First-principles data

SbTeSe (space group C2/m) was studied in HSE06, where its theoretical energy band gap equals 0.0 eV.

Within r2SCAN+rVV10, KCsGeS<sub>2</sub> (space group C2/m) is found to have a V/N of 34 Å³/atom.

Ga<sub>2</sub>Sr<sub>3</sub>O<sub>6</sub> (space group R-3) was studied in r2SCAN+rVV10, where its bulk modulus B equals 101 GPa.

TiHfN<sub>2</sub>(10-14) surface (space group R-3m) was studied in r²SCAN, where its adsorption energy of the undissociated CO molecule with the r²SCAN meta-GGA equals -0.97 eV.

VMg<sub>2</sub>O<sub>3</sub> (space group C2/m) was studied in HSE06, where its theoretical minimum direct band gap equals 3.42 eV, its ρ<sub>calc</sub> equals 4.31 g/cm3 and its E<sub>compound</sub> − E<sub>competing</sub> phases equals -5 meV per atom.

Within r2SCAN+rVV10, In<sub>3</sub>Pt<sub>2</sub> (space group P-3m1) is found to have a ρ<sub>calc</sub> of 12.29 g/cm3, an E<sub>compound</sub> − E<sub>competing</sub> phases of 0 meV per atom, an E<sub>coh</sub> per atom of 4.63 eV/atom and a total DOS at the Fermi energy of 0.21 per eV per atom.

YGe<sub>5</sub> (space group Cmcm) was studied in r²SCAN, where its shear elastic modulus equals 40 GPa and its E equals 102 GPa.

Within r²SCAN, Dy<sub>2</sub>SbSe (space group Pmmn) is found to have a formation energy per atom of -1.7 eV/atom.

Lu2W3O12 (space group Pbcn) was studied in r²SCAN, where its theoretical energy band gap equals 5.1 eV.

Within r²SCAN, Tl<sub>2</sub>Hg<sub>6</sub>Te (space group Fmmm) is found to have a ρ<sub>calc</sub> of 10.82 g/cm3, an E<sub>coh</sub> per atom of 1.11 eV/atom and a total DOS at the Fermi energy of 0.20 per eV per atom.

Within PBEsol, Pd<sub>4</sub>Ca<sub>2</sub>As<sub>3</sub> (space group I-4m2) is found to have a ρ<sub>calc</sub> of 6.99 g/cm3, an E<sub>compound</sub> − E<sub>competing</sub> phases of 30 meV per atom and a total DOS at the Fermi energy of 0.42 per eV per atom.

TcThGe<sub>2</sub>(010) surface (space group Pnma) was studied in r2SCAN+rVV10, where its WF equals 4.0 eV.

Fe<sub>2</sub>Sr<sub>2</sub>Ge<sub>2</sub>N (space group C2/m) was studied in r²SCAN, where its net magnetization equals 0.0 Bohr magnetons per atom.

Interstitial Mg in Sc2Se3 (space group Fddd) was studied in a hydrogen-like model (on r2SCAN's band mass) (remark: a hydrogen-like estimate), where its donor level below the CBM equals 0.02 eV and its energy separation between the deepest defect level and the nearest band edge equals 0.06 eV.

A neutral Te monovacancy in chalcopyrite copper indium telluride (Te-rich) was studied in r2SCAN+rVV10, where its formation enthalpy equals 2.2 eV.

Within r2SCAN+rVV10, K<sub>2</sub>Si (space group R-3m) is found to have a V/N of 37 Å³/atom.